Task: estimate the r²SCAN + spin-orbit coupling result for ordered Sb2Se1.5S1.5 [P21/m] (remark: The undoped crystal's own electrons and holes change the coefficient by 10 μV/K or more up to 10¹⁸ per cm³ at 900 K, and the second set's often at heavier doping and lower temperature too. Those values hang on the gap, and on giving electrons and holes the same relaxation time. r2SCAN usually makes a gap too narrow. HSE06 gives these bands a gap of 1.47 eV).
Answer: undoped Seebeck coefficient (600 K) -582 μV/K and undoped Seebeck coefficient (900 K) -429 μV/K

Task: estimate the r²SCAN + spin-orbit coupling result for InBi [P4/nmm] (remark: The undoped crystal's own electrons and holes change the coefficient by 10 μV/K or more up to 10²⁰ per cm³ at 300 K, up to 10²¹ at 600 K and up to 10²¹ at 900 K, and the second set's often at heavier doping and lower temperature too. Those values hang on the overlap, and on giving electrons and holes the same relaxation time. r2SCAN can close a real gap. HSE06 gives these bands no gap).
Answer: undoped Seebeck coefficient (a, 300 K) 34 μV/K, undoped Seebeck coefficient (a, 600 K) 39 μV/K, undoped Seebeck coefficient (a, 900 K) 35 μV/K, undoped Seebeck coefficient (c, 300 K) 34 μV/K, undoped Seebeck coefficient (c, 600 K) 45 μV/K and undoped Seebeck coefficient (c, 900 K) 46 μV/K

Q: What does r²SCAN + spin-orbit coupling give for ordered CuIn0.5Al0.5Se2 [I-4] (remark: The undoped crystal's own electrons and holes change the coefficient by 10 μV/K or more up to 10¹⁸ per cm³ at 600 K and up to 10¹⁹ at 900 K, and the second set's often at heavier doping and lower temperature too. Those values, of which some even have their sign reversed, hang on the gap, and on giving electrons and holes the same relaxation time. r2SCAN usually makes a gap too narrow. HSE06 gives these bands a gap of 1.42 eV)?
A: The undoped Seebeck coefficient (a, 600 K) is -439 μV/K, the undoped Seebeck coefficient (a, 900 K) is -286 μV/K, the undoped Seebeck coefficient (c, 600 K) is -394 μV/K and the undoped Seebeck coefficient (c, 900 K) is -252 μV/K.

Q: What does r²SCAN + spin-orbit coupling give for Zn3TeSe2 [Cc]?
A: The undoped Seebeck coefficient (900 K) is -617 μV/K.

Task: estimate the r²SCAN + spin-orbit coupling result for ZrOsSi [Pnma] (remark: The undoped crystal's own electrons and holes change the coefficient by 10 μV/K or more up to 10²⁰ per cm³ at 300 K, up to 10²¹ at 600 K and up to 10²¹ at 900 K, and the second set's often at heavier doping and lower temperature too. Those values, of which some even have their sign reversed, hang on the overlap, and on giving electrons and holes the same relaxation time. HSE06 gives these bands a gap of 0.02 eV).
Answer: undoped Seebeck coefficient (c, 300 K) 20 μV/K, undoped Seebeck coefficient (c, 600 K) 6 μV/K and undoped Seebeck coefficient (c, 900 K) -25 μV/K

Task: estimate the HSE06 + spin-orbit coupling result for La2GeI2 [P-3m1].
Answer: undoped Seebeck coefficient (300 K) -597 μV/K, undoped Seebeck coefficient (600 K) -340 μV/K and undoped Seebeck coefficient (900 K) -240 μV/K

Task: estimate the r²SCAN + spin-orbit coupling result for Ba2CaSnTe4 [P2/m].
Answer: undoped Seebeck coefficient (900 K) -668 μV/K

Task: estimate the HSE06 + spin-orbit coupling result for Cu2O [Pn-3m].
Answer: undoped Seebeck coefficient (900 K) -514 μV/K